Calculated properties

| crystal | symmetry | case | method | zinc-67 nuclear quadrupole coupling constant (NQCC) [MHz] | atomic spin population (Voronoi partitioning) [electrons] |
|---|---|---|---|---|---|
| monoclinic InGaZnO4 | P2/m, No. 10 | Li replacing Zn adjacent to Si replacing Ga, Ga and Zn ordered in rows, charge +1, spin 1/2, about C1 symmetry, nucleus: Zn with 4 O at 1.97 to 2.03 Å, 2.03 Å from the atom with the most spin | PBEsol on HSE06 geometries | 9.47 | 0.011 |